Within one-shot HSE06 on r2SCAN+rVV10 orbitals and geometries, an unsupported 5-cation-layer Hf0.5Zr0.5O2 (-111) slab cleaved from the monoclinic P21/c phase (Hf and Zr planes interleaved one by one, at the film's relaxed in-plane lattice constants, as-cut reference areas, both faces bare) (remark: this method missed its lab check; the k-mesh can miss a band edge) is found to have an average bulk-referenced IP of the two surfaces of 7.94 eV.
Within rev-vdW-DF2, HF adsorbed on the Rh(211) surface is found to have a F–H bond distance in the adsorbate of 0.96 Å.
cleavage of hydrogen from surface-bound CHNH, with CNH and H both staying adsorbed, on C54-TiSi2(111) terminated by silicon was studied in rev-vdW-DF2, where its C-H bond length in the transition state (breaking bond) equals 1.74 Å, its magnitude of the TS imaginary frequency with the slab atoms held fixed equals 960 1/cm, its net Bader charge on the adsorbate in the activated complex equals -2.12 e and its zero-point energy correction to the forward activation energy equals -0.19 eV.
Within rev-vdW-DF2, the surface step Al(acac)Cl2(ads) → Al(acac)Cl(ads) + Cl(ads) on NiAl(110) (Al/Ni termination) (acac: acetylacetonate) is found to have an Al-Cl bond length in the transition state (breaking bond) of 3.13 Å, a magnitude of the TS imaginary frequency with the slab atoms held fixed of 16 1/cm, a net Bader charge on the adsorbate in the activated complex of -0.38 e and a zero-point energy correction to the forward activation energy of -0.01 eV.
COF2 adsorbed on α-cristobalite SiO2(101) with 4.9 single silanols per nm² (coverage 0.61 per nm², intact) was studied in ωB97M-V//r2SCAN+rVV10 (remark: the same calculation in r2SCAN+rVV10 missed its lab check; at best metastable, as a reacted form is lower in r2SCAN+rVV10), where its binding energy to the surface (negative if bound) equals -0.44 eV.
An O atom (bonded to 3 In and 1 Zn at 2.08 to 2.21 Å) in non-crystalline In–Ga–Zn oxide with [In]:[Ga]:[Zn] = 10:1:1 (pristine structure from quench run 2) was studied in r2SCAN with semicore states (remark: such values missed their lab check; a learned potential made the glass), where its ¹⁷O quadrupolar coupling constant C_Q equals 2.77 MHz.
Within r²SCAN, nitrogen substituting for oxygen in amorphous indium gallium oxide with In:Ga = 2:1 (oxygen position formerly bound to gallium (1.83 Å) and indium (2.11, 2.19 Å), electron chemical potential at the CBM, atomic references ½N2 and ½O2) (remark: a learned potential made the glass; not checked against measurements, and a related check on crystals missed; a single hole may be bound too weakly; one site in one model) is found to have a charged-state formation energy (q = 0) of 4.59 eV.
Within PBE0-D3(BJ), the gas-phase reaction BiH2(NiPr2) → BiH2(NHiPr) + propene (remark: not checked against measurements) is found to have an enthalpy of reaction at 298 K of 70.6 kJ mol⁻¹ and a ΔS(298 K, 1 bar) for the reaction of 189 J/(mol K).
Within r²SCAN, interstitial H in zinc-blende GaAs (F-43m) (charge -1, C3v symmetry, local vibrational mode: the highest of 2, mainly a stretch of Ga-H) is found to have a Δω_harm (H→D at the defect) of -437.8 1/cm and a H/D wavenumber ratio in the harmonic approximation on deuteration of the defect of 1.407.
the elementary step CH3NH* → CH3* + NH* on the Mo/N termination of β-Mo2N(001) was studied in optB88-vdW//rev-vdW-DF2 (remark: the same calculation in rev-vdW-DF2 missed its lab check), where its energy barrier for the surface reaction from the adsorbed initial state equals 1.56 eV.
The band of the antisymmetric C-H stretch of CH3 bonded to Si (2 modes per cell) at the reacting site after the step SiH3CH3(g) → SiH2CH3* + H* (at two bonded surface atoms (bare Ge and bare Ge)) on otherwise hydrogen-terminated Ge(110) surface (in-plane cell area of 1.4 nm²) was studied in rev-vdW-DF2 (remark: not checked against measurements; the product may have lower forms), where its IIR per cell (E ⊥ surface) equals 2.1 km/mol.
Within harmonic transition-state theory on optB88-vdW//rev-vdW-DF2, the elementary step BF3* + * → BF2* + F* on Ir(111) (remark: the same calculation in rev-vdW-DF2 missed its lab check on barriers) is found to have a log₁₀ of the forward rate constant kf (s⁻¹) at 200 °C of 2.8, a log₁₀ of the forward rate constant kf (s⁻¹) at 300 °C of 4.3, a log₁₀ of the forward rate constant kf (s⁻¹) at 400 °C of 5.3, a 300 °C reverse rate constant per site at unit coverages, log10(k/s⁻¹) of 12.1 and a log10 of the reaction probability per incident gas molecule at 300 °C of -8.1.